Relaxed structures from a DFT study of the gas-phase protolysis NiCp2 + CH3SH → Ni(CH3S)Cp + CpH

They can include metastable forms and fragments. Learned potentials proposed many of the starting structures.

A free molecule (6 C, 8 H, 1 Ni and 1 S atoms, triplet), relaxed in ωB97X-D3(BJ):
16
pbc="F F F"
Ni 0.868 -0.394 -0.303
C -1.003 -2.54 0.965
H -1.776 -2.225 0.25
H -1.065 -1.907 1.861
H -1.198 -3.582 1.256
S 0.646 -2.442 0.218
C -0.785 0.97 -0.666
H -1.799 0.632 -0.88
C -0.244 1.226 0.626
H -0.772 1.119 1.574
C 1.119 1.608 0.466
H 1.813 1.858 1.269
C 1.42 1.587 -0.926
H 2.384 1.825 -1.377
C 0.243 1.193 -1.627
H 0.149 1.071 -2.706

A free molecule (6 C, 8 H, 1 Ni and 1 S atoms, singlet), relaxed in ωB97X-D3(BJ):
16
pbc="F F F"
Ni -0.48 -0.824 -0.278
C 1.985 -0.236 -2.099
H 2.561 -0.192 -1.164
H 2.656 -0.547 -2.913
H 1.596 0.766 -2.328
S 0.63 -1.431 -1.967
C -0.156 1.11 0.655
H 0.513 1.868 0.249
C 0.199 0.087 1.575
H 1.189 -0.08 1.999
C -0.957 -0.716 1.806
H -1.009 -1.59 2.456
C -2.033 -0.173 1.045
H -3.051 -0.561 1.007
C -1.537 0.949 0.325
H -2.105 1.569 -0.368

The reactants' complex (11 C, 14 H, 1 Ni and 1 S atoms, triplet), relaxed in ωB97X-D3(BJ):
27
pbc="F F F"
Ni -0.94 0.354 0.031
C -1.393 -1.792 -0.111
H -0.833 -2.479 -0.746
C -1.099 -1.473 1.246
H -0.277 -1.879 1.836
C -2.067 -0.53 1.695
H -2.109 -0.079 2.687
C -2.96 -0.269 0.618
H -3.806 0.418 0.64
C -2.543 -1.048 -0.499
H -3.013 -1.062 -1.482
C 0.016 2.261 0.561
H -0.066 2.711 1.55
C 1.02 1.343 0.141
H 1.842 0.974 0.753
C 0.755 0.99 -1.215
H 1.33 0.291 -1.823
C -0.411 1.692 -1.63
H -0.88 1.629 -2.612
C -0.867 2.478 -0.534
H -1.748 3.12 -0.528
C 3.809 -1.13 -0.105
H 4.734 -1.665 -0.361
H 3.686 -0.292 -0.805
H 3.9 -0.751 0.922
S 2.463 -2.326 -0.256
H 1.456 -1.487 0.028
